Compound, Case, Method, Remark, Core-level P 2p3/2 binding-energy shift (relative to P bonded to 3 O and C in gaseous BuPO3H2) [eV], Initial-state part of the P 2p3/2 shift (relative to P bonded to 3 O and C in gaseous BuPO3H2) [eV], Final-state (screening) part of the P 2p3/2 shift (relative to P bonded to 3 O and C in gaseous BuPO3H2) [eV]
α-cristobalite SiO2(101) surface with 2.4 OSi(CH3)3 and 2.4 OH groups per nm², "P atom (in a molecule with no bond to the surface; bonded to 3 O and C) of intact adsorbed BuPO3H2, coverage 0.61 per nm²", r²SCAN ΔSCF on r²SCAN+rVV10 geometries, not checked against measurements; one of several forms of this termination, -1.01, -0.05, -0.96